Calculated properties

one-dimensional long-period superstructure Cu3Pd(117) (space group P4/mmm) / RPBE (remark: on (117), next to Cu and Pd) / energy of H2's fragments side by side in RPBE: -0.29 eV
SrPdBi2 (space group P4/nmm), (101) surface / RPBE (remark: on (101), next to Pd and Sr) / energy of H2's fragments side by side in RPBE: 0.42 eV
Ruddlesden-Popper Sr3Mo2O7 (space group I4/mmm), (001) surface / RPBE (remark: on (001), next to O and Sr) / energy of H2's fragments side by side in RPBE: 0.07 eV
L10 iron palladium(101) / RPBE (remark: on (101), next to Fe and Pd) / energy of H2's fragments side by side in RPBE: -0.46 eV
Mn2FeGe3 (space group Cmmm), (001) surface / RPBE (remark: on the Mn2FeGe side of (001), next to Fe and Mn) / energy of H2's fragments side by side in RPBE: -1.52 eV
Pt2PdTa(001) (space group Pmmn) / RPBE (remark: on (001), next to Pt and Ta) / energy of H2's fragments side by side in RPBE: -0.16 eV
Ni2NdGe2(103) (space group I4/mmm) / RPBE (remark: on (103), next to Nd and Ni) / energy of H2's fragments side by side in RPBE: 0.36 eV